According to r²SCAN+rVV10, a gain peak (mostly the symmetric Ge-H stretch of GeH3 bonded to Ge) in the infrared difference spectrum (after less before, reacting groups only, field normal to the surface, 20 cm-1 line width) of the step GeH4(g) → GeH3* + H* (at the two atoms of one dimer (bare Ge and bare Ge)) on otherwise H-covered Si(001)-2×1 (2.4 nm² cell) (remark: not checked against measurements; this method's intensities are noisy on Si and Ge, and weak ones by twofold or more; the product may have lower forms) has an IR intensity increase ΔI per cell, as one line of the same peak height of 29 km/mol.